Simulation summary

Compound	Symmetry	Case	Theory	Remark	Surface energy [J/m²]
Sc3Tc(11-22) slab	No. 194	-	r2SCAN+rVV10	perhaps lowered by a distortion	1.37
Nb5Se2(001) slab	No. 139	-	r2SCAN+rVV10	-	0.27
GeO3Ti(0001) slab	No. 148	-	DFT (r2SCAN)	-	0.03
B3NiW3(131) slab	No. 63	ISPIN = 1	DFT (r2SCAN)	-	3.28
Nb13Pd3(001) slab	No. 38	-	DFT (r2SCAN)	-	2.24
Mg5Pd10Si16	F-43m	(110) surface	DFT (r2SCAN)	-	1.24
AuCuS(010) slab	No. 67	-	DFT (r2SCAN)	perhaps lowered by a distortion	0.32
Zn2BeO3	Cmc21	(010) surface	r2SCAN+rVV10	-	1.42
La2Mn2O3Se2	I4/mmm	(105) surface	DFT (r2SCAN)	may be polar	0.98
CdHPd3(110) slab	No. 221	-	DFT (r2SCAN)	-	1.38
wurtzite-derived N2TiZn(210) slab	-	-	DFT (r2SCAN)	may be polar	1.86
AcHg2O(103) slab	No. 129	-	DFT (r2SCAN)	-	0.59
BrIn5Se5(001) slab	No. 31	-	DFT (r2SCAN)	-	0.26
As3Ga5S3(010) slab	No. 8	-	r2SCAN+rVV10	-	0.73
Zr3Ga3C	Fd-3m	(331) surface	DFT (r2SCAN)	-	1.53
InS6Y3(131) slab	No. 36	-	DFT (r2SCAN)	-	0.65